Simulation summary

* (10-10)-oriented α-Co surface, film thickness 13.0 Å: SevenNet-l3i5 (machine-learned potential) surface energy 1.95 J/m² [expt.: Co (β (HCP), P63/mmc): mean surface energy = 2.1 J/m²]